DFT results

- GeO6Ti2Zn [R3, No. 146], (0001) biaxial strain, ε = -3%: DFT (r2SCAN) harmonic average of the effective mass of holes over crystal directions 2.425 m₀, avg. in-plane stress (+ = tension) -6.882 GPa
- ordered CdSe0.5Te0.5 [R-3m, No. 166], under uniaxial strain of +2.4% in the [0001] direction, other dimensions fixed: DFT (PBEsol) electronic DOS in a window of about ±0.2 eV centered on the Fermi energy 0.317 states/eV per atom, Fermi velocity averaged over the Fermi surface 4.959 10⁵ m/s, strain energy Es 3.925 meV atom⁻¹, tension-positive uniaxial stress 2.145 GPa
- S2Se2TiW [P-6m2, No. 187]: GFN1-xTB (tight binding) wavenumber of the lowest-lying optical phonon at the Brillouin zone centre (negative if imaginary) 16.25 1/cm
- Ru2TaTi [Fm-3m, No. 225]: DFT (PBEsol) Fermi velocity averaged over the Fermi surface 3.347 10⁵ m/s
- GeSb2Se4 [I-4m2, No. 119]: DFT (LDA) average volume per atom 25.0 Å³/atom
- F6FeK2Na [Fm-3m, No. 225]: hybrid DFT (HSE06) total magnetic moment per atom 0.50 μB/atom
- Ta4Nb3C7 [R-3m]: PET-OMat-S (machine-learned potential) average volume per atom 11.3 Å³/atom
- Ga2AlBN4 [Pm]: HSE06@PBE calculated min. direct gap 3.823 eV
- trigonal BaSi2 [P-3m1], +4.5% shear strain between [11-20] and [0001]: PBE+D3 (remark: doubtful) Fermi velocity averaged over the Fermi surface 5.783 10⁵ m/s
- ordered InSb0.25As0.75 [P-43m, No. 215], (001) biaxial strain, ε = +3%: RPBE average volume per atom 33.9 Å³/atom
- hafnium(IV) silicate (HfSiO4) [F-43m, No. 216]: DFT (r2SCAN) average electron effective mass 0.64 m₀
- Co3Ta [Pm-3m, No. 221], in the unit cell of TaRu3: PW91 total magnetic moment per atom 0.46 μB/atom